crystal	space group	functional	volume [Å³/atom]
orthorhombic Cd1 Cl1 Cu1 S1	Pmmn, #59	r²SCAN+rVV10	21.6